RPBE run on substitutional Co on Ni sites at the NiAl(110)/3C-SiC(111) interface (Si-terminated SiC), one solute atom per 1.16 nm², matched at 10:14 surface cells, rotated by 10.9°, SiC strained by 1.4% and -0.6% (remark: not checked against measurements; an idealized interface, with no sites tried inside the SiC) finished: segregation energy from a substitutional site in bulk NiAl (negative if bound) (most stable site) = -0.15 eV